Computed values

Crystal	Space group	System	Theory	Result
tetragonal Nb3Pd2	No. 139	-1.5% isotropic strain within the (001) plane	HSE06	cell volume per atom 16 Å³/atom
cubic KSbZn	No. 216	-	mTASK	computed E_g 0.2 eV